crystal & system & theory & remark & absolute IR intensity A per cell (E ∥ surface, both directions summed) [km/mol] \\
\hline
low-cristobalite SiO2(101) (single-silanol coverage: 4.9 nm⁻²) & band of the symmetric C-H stretch of CH3 bonded to Si (3 modes per cell) at the reacting site before the step O-SiMe3* + ZrCp(NMe2)3 → O-Zr(C5H5)(NMe2)2* + SiMe3(NMe2) (earlier: SiMe3(NMe2) binds at O-H and loses NMe2 as HNMe2), lateral cell size 1.6 nm² & DFT-PBEsol & not checked against measurements; rough, from few k-points & 6.8 \\